DFT results

Compound	Case	Theory	Remark	Soft-mode share of the ionic permittivity along a	Soft-mode share of the ionic permittivity along b	Soft-mode share of the ionic permittivity along c
SrGeO₃ perovskite	stress-free, space group Pm-3m, pseudocubic axes a ≤ b ≤ c	r2SCAN+rVV10	this method missed its lab check; its symmetry isn't settled; the gap is narrow, which makes responses unsure	0.16	0.16	0.17
BaSnO₃ perovskite	stress-free, space group I4/mcm, pseudocubic axes a ≤ b ≤ c	DFT-PBEsol	the same calculation in r2SCAN+rVV10 missed its lab check; its symmetry isn't settled; the gap is narrow, which makes responses unsure	0.38	0.38	0.36